DFT results

At the DFT-r2SCAN level, NiPtCoCu₃ in P4mm shows a calculated VBM–CBM gap of 0.00 eV.
At the revTPSS level, TaTiBa₂O₆ in Fm3̄m shows a calculated VBM–CBM gap of 0.00 eV.
At the DD-r2SCANH level, cubic TaKO₃ (started as Pm-3m) shows a calculated VBM–CBM gap of 4.01 eV. Experiment gives it a band gap of 3.4 eV.
At the DFT-PBEsol level, CdBaCs₂As₂ in Pccm shows a calculated VBM–CBM gap of 0.62 eV.
At the HSE03 level, H-phase AlTi₂C shows a calculated VBM–CBM gap of 0.00 eV. In experiments on AlTi2C (P63/mmc), the band gap is 0 eV (MAX phase, a metal, no gap).
According to DFT-HSE06, Sc4In3Se in Cmmm has a calculated VBM–CBM gap of 0.00 eV.
At the DFT-HSE06 level, Mg2LaTaO6 in R3 shows a calculated VBM–CBM gap of 5.91 eV.
According to DFT-HSE06, TiLi₂Na₂S₂O₂ in C2/m (at 12 GPa) has a calculated VBM–CBM gap of 0.92 eV.